DFT results

* free-standing (100) slab of tetragonal (P42/nmc) Hf0.5Zr0.5O2 with 8 cation layers, indexed on a 3.6 × 3.6 × 5.2 Å cell, Hf and Zr in alternate planes, with 1 × (3 O replaced by 2 N) on each face per 37 Å² cell: r²SCAN+rVV10 (remark: not checked against measurements; it may have no barrier to the lower form; only metastable) average bond length in cation layer 7 from the surface with the higher vacuum level 2.171 angstrom, average bond length in cation layer 8 from the surface with the higher vacuum level 2.069 angstrom